Calculated properties

Q: What does DFT (LDA) give for substitutional Cl on the Se site in orthorhombic HgCd2S2Se in Imm2, No. 44 (on 1 of 5 sublattice sites) (remark: doubtful: it includes the strain energy of another functional's geometry)?
A: The substitutional energy is -0.06 eV.

Q: What does DFT-PBEsol give for substitutional Mn on the Hf site in AlB2-type HfB2 in P6/mmm, No. 191 (on 1 of 8 sublattice sites)?
A: The substitutional energy is 3.37 eV.

Task: estimate the DFT-r2SCAN result for substitutional Hf on the U site in orthorhombic ReUB4 in Cmmm, No. 65 (on 1 of 4 sublattice sites).
Answer: substitutional energy -0.07 eV

Task: estimate the PET-OMAD-S (machine-learned potential) result for substitutional Si on the Ga site in tetragonal Ga2Pd5YLa in P4/mmm, No. 123 (on 1 of 8 sublattice sites).
Answer: substitutional energy -0.65 eV

Task: estimate the PET-OMat-S (machine-learned potential) result for substitutional Sb on the Zn site (next to 2 S and 2 Se) in orthorhombic Zn3Cd2S2Se3 in Imm2, No. 44 (on 1 of 9 sublattice sites).
Answer: substitutional energy 2.54 eV

Task: estimate the MACE-MPA-0 (machine-learned potential) result for substitutional Ag on the Pd site in hexagonal Cu3Pd2Ba in P6/mmm, No. 191 (on 1 of 12 sublattice sites).
Answer: substitutional energy 0.62 eV

Q: What does BEEF-vdW give for substitutional Ta on the Zr site (16-fold site) in monoclinic Al2CuZr in C2/m, No. 12 (on 1 of 9 sublattice sites) (remark: doubtful: it includes the strain energy of another functional's geometry)?
A: The substitutional energy is 0.84 eV.

Q: What does SevenNet-0 (machine-learned potential) give for substitutional Se on the Te site (site 2 of 2) in monoclinic SnCdCu2STe3 in Cm, No. 8 (on 1 of 12 sublattice sites)?
A: The substitutional energy is -0.27 eV.

Q: What does r2SCAN+D3(BJ) give for substitutional Au on the Si site in beta-SiC (on 1 of 27 sublattice sites)?
A: The substitutional energy is 6.49 eV.

Q: What does BEEF-vdW give for substitutional Br on the Se site in tetragonal Co2CsSe2 in I4/mmm, No. 139 (on 1 of 10 sublattice sites) (remark: doubtful: it includes the strain energy of another functional's geometry)?
A: The substitutional energy is 0.75 eV.

Task: estimate the DFT (LDA) result for substitutional Bi on the W site (next to 1 S and 5 Se) in triclinic W3TaS3Se5 in P1, No. 1 (on 1 of 6 sublattice sites) (remark: doubtful: it includes the strain energy of another functional's geometry).
Answer: substitutional energy 4.99 eV

Task: estimate the DFT-HSE06 result for substitutional Cs on the Ba site (next to 8 Ba, 4 Ca and 2 Sr) in tetragonal ordered Ba0.5Sr0.25Ca0.25 in P4mm, No. 99 (on 1 of 16 sublattice sites).
Answer: substitutional energy 0.71 eV

Q: What does SCAN+rVV10 give for substitutional Te on the Ru site in FeSi-type RuSi in P213, No. 198 (on 1 of 16 sublattice sites) (remark: doubtful: it includes the strain energy of another functional's geometry)?
A: The substitutional energy is 5.62 eV.

Q: What does DFT-r2SCAN give for substitutional Zr on the Er site in Pt2Er Laves phase (on 1 of 8 sublattice sites) (remark: not the ground state; doubtful)?
A: The substitutional energy is 1.42 eV.

Task: estimate the DFT (LDA) result for substitutional F on the O site in trigonal Ru2SrO6 in P-31m, No. 162 (on 1 of 18 sublattice sites) (remark: doubtful: it includes the strain energy of another functional's geometry).
Answer: substitutional energy -0.24 eV

Task: estimate the DFT-r2SCAN result for substitutional Zn on the Si site in tetragonal Cu2HfSi2 in I4/mmm, No. 139 (on 1 of 10 sublattice sites).
Answer: substitutional energy -0.12 eV

Q: What does DFT-r2SCAN give for substitutional Ga on the Sn site (site 1 of 2) in monoclinic Sn3Ca2O8 in C2/m, No. 12 (on 1 of 6 sublattice sites)?
A: The substitutional energy is 1.83 eV.

Q: What does SCAN+rVV10 give for substitutional Ga on the Ge site in trigonal Al3ZnSc3Ge2 in P31m, No. 157 (on 1 of 6 sublattice sites) (remark: doubtful: it includes the strain energy of another functional's geometry)?
A: The substitutional energy is 0.22 eV.

Q: What does vdW-DF2 give for K substituting for Cs in CsLiCdTe2 in I-4m2 (1 in 9) (remark: doubtful: it includes the strain energy of another functional's geometry)?
A: The substitutional energy is 0.37 eV.

Q: What does DFT-PBEsol give for substitutional Zr on the Sc site in monoclinic AlScLu2O6 in C2/m, No. 12 (on 1 of 4 sublattice sites)?
A: The substitutional energy is 2.31 eV.

Q: What does DFT-HSE06 give for I substituting for Se (next to 2 Ca and 4 La) in CaLa3Se4 in Cmmm (1 in 16) (remark: doubtful: it includes the strain energy of another functional's geometry)?
A: The substitutional energy is 2.19 eV.

Task: estimate the DFT-PBEsol result for substitutional Cl on the Se site in rocksalt ScSe (on 1 of 16 sublattice sites).
Answer: substitutional energy 0.94 eV

Task: estimate the DFT-r2SCAN result for As substituting for Sb (site 4 of 5) in Ga3Al3PSb5 in Pmm2 (1 in 10).
Answer: substitutional energy -0.49 eV

Q: What does DFT (LDA) give for Al substituting for Sn in SnGe9 in I-4m2 (1 in 5)?
A: The substitutional energy is -0.07 eV.